DFT (r2SCAN) predicts that a Sb-on-Te substitution (Sb_Te) in SrLaAgSTe2 (Cmcm, no. 63) (1 out of 12) (remark: doubtful) has a net spin moment of the cell of 1 μB and a largest spin moment on one atom of 0.272 μB.

rVV10 gives a sheet of HfNbSn2S8 (Pm) (1 layer) a cleavage energy of 0.37 J/m².